YSc3O6 (space group P21/m), interstitial Sc, in the growth that favours it most | r2SCAN with HSE06 band edges (remark: further charges may be stable) | formation energy with Fermi level in mid gap: -2.08 eV
ordered PbZr0.5Ti0.5O3 (space group R3m), substitutional W impurity at the Ti site, growth conditions most conducive to defect formation | r2SCAN with HSE06 band edges | formation energy with Fermi level in mid gap: -0.60 eV
β-lithium boron nitride, B self-interstitial, growth conditions most conducive to defect formation | r2SCAN with HSE06 band edges (remark: further charges may be stable) | formation energy with Fermi level in mid gap: 3.44 eV
4H-aluminum nitride, substitutional Ti impurity at the Al site, Wyckoff 2a (0, 0, 0), at the chemical potential limit that most favors the defect | r2SCAN with HSE06 band edges | formation energy with Fermi level in mid gap: 0.84 eV
ordered In0.25Ga1.75O3 (space group P-1), Ga self-interstitial, growth conditions most conducive to defect formation | r2SCAN with HSE06 band edges (remark: further charges may be stable) | formation energy with Fermi level in mid gap: 0.06 eV
LiNbO3-type MgTiO3 (space group R3c), Mg on Ti's site, in the growth that favours it most | r2SCAN with HSE06 band edges | formation energy with Fermi level in mid gap: 1.15 eV
Ba4Bi2O (space group I4mm), Bi vacancy, site 2a at 0 0 0.53, in the growth that favours it most | r2SCAN+rVV10 with HSE06 band edges | formation energy with Fermi level in mid gap: -0.11 eV
magnesium boron nitride (space group P6_3/mmc), substitutional O impurity at the N site, 2c (1/3, 2/3, 0.25), at the chemical potentials most favorable to the defect | r2SCAN with HSE06 band edges | formation energy with Fermi level in mid gap: -0.37 eV
Y4Al2O9 (space group P21/c), interstitial Y, in the growth that favours it most | r2SCAN with HSE06 band edges | formation energy with Fermi level in mid gap: -0.71 eV
Bi3TaO7 (space group P-1), W on Ta's site, site 1b at 0 0 0.5, in the growth that favours it most | r2SCAN with HSE06 band edges (remark: further charges may be stable) | formation energy with Fermi level in mid gap: 0.00 eV
ordered CaSe0.2S0.8 (space group C2/m), substitutional Mn impurity at the Ca site, most favourable growth environment for this defect, position 4i, (x, y, z) = (0.4, 0, 0.6) | r2SCAN with HSE06 band edges | formation energy with Fermi level in mid gap: 0.46 eV
potassium triniobate (space group Cmcm), substitutional Cl impurity at the O site, Wyckoff site 8f, x = 0, y = 0.43, z = 0.56, optimal growth conditions for forming this defect | r2SCAN with HSE06 band edges (remark: further charges may be stable) | formation energy with Fermi level in mid gap: -0.34 eV
double perovskite barium magnesium tungstate, substitutional Nb impurity at the W site, growth conditions most conducive to defect formation | r2SCAN with HSE06 band edges | formation energy with Fermi level in mid gap: -0.16 eV
hexagonal perovskite Ba5Ta4O15, substitutional Ti impurity at the Ta site, Wyckoff 2d, x = 1/3, y = 2/3, z = 0.9, chemical potentials most favourable to this defect | r2SCAN with HSE06 band edges | formation energy with Fermi level in mid gap: -0.04 eV
BaMgO2 (space group P4/nmm), Li on Mg's site, in the growth that favours it most | r2SCAN with HSE06 band edges (remark: further charges may be stable) | formation energy with Fermi level in mid gap: -0.17 eV
Rb2In2(Te4O10)(TeO3)2 (space group P-1), antisite Te on the In sublattice, defect at 1f (0.5, 0, 0.5), synthesis conditions under which it forms most readily | r2SCAN with HSE06 band edges (remark: further charges may be stable) | formation energy with Fermi level in mid gap: 0.85 eV